DFT results

| crystal | case | method | remark | result |
|---|---|---|---|---|
| V_O + H near the interface of m-HfO2(001) on amorphous SiO2 | 0.8 Å inside the m-HfO2 layer, measured from interface 2 | HSE | one site in one model; this method missed its lab check | isotropic hyperfine coupling constant A_iso of the 177Hf nucleus with the most spin density, charge state 0 167.3 MHz |
| near-interface O vacancy in HfO2/GaAs(110) | interface 1 (upper GaAs(110) against HfO2) + 3.2 Å into a-HfO2, site with 4 bonded Hf | HSE | one site in one model; this method missed its lab check | isotropic hyperfine coupling constant A_iso of the 177Hf nucleus with the most spin density, charge state +1 97.6 MHz |
| V_O near the a-HfO2/1L-WSe2 interface | at a depth of 3.2 Å in amorphous HfO2 from interface 1, 3-fold coordinated by Hf | HSE06+D3(BJ) | one site in one model; the defect moves or rebonds away from this site; this method missed its lab check | isotropic hyperfine coupling constant A_iso of the 177Hf nucleus with the most spin density, charge state +1 413.0 MHz |